Computed values

Compound, System, Functional, Remark, Result
ferroelectric o-phase (Pca21) Hf0.5Zr0.5O2 (111) layer between two grounded Ru (0001) contacts, "6 cation planes thick, ordered alloy, hcp Ru strained to fit the film, abrupt single-domain model, polarization counted from cubic fluorite, with Si in place of all the outermost cations at its top interface, polarized toward the top interface, at the interface that the polarization points toward", r²SCAN+rVV10, not checked against measurements; the film became distorted at an interface; the film reconstructed here, O(film)–Ru(electrode) contacts per unit interface area 11.0 per nm²; closest O(film)···Ru(electrode) contact 2.17 angstrom; mean interfacial bond length between film O and electrode Ru 2.23 angstrom; Si(film)–Ru(electrode) contacts per unit interface area 13.3 per nm²; closest Si(film)···Ru(electrode) contact 2.41 angstrom; mean interfacial bond length between film Si and electrode Ru 2.74 angstrom
P4mm BaTiO3(001) slab between two RuO2-terminated SrRuO3(001) electrodes held at the same potential, "13 cation planes thick, ending in BaO, cubic perovskite SrRuO3 strained to fit the film, abrupt single-domain model, at the interface that the polarization points away from", r²SCAN+rVV10, not checked against measurements, O(film)–Ru(electrode) contacts per unit interface area 6.4 per nm²; closest O(film)···Ru(electrode) contact 1.99 angstrom; mean interfacial bond length between film O and electrode Ru 1.99 angstrom; Ba(film)–O(electrode) contacts per unit interface area 25.4 per nm²; closest Ba(film)···O(electrode) contact 2.87 angstrom; mean interfacial bond length between film Ba and electrode O 2.87 angstrom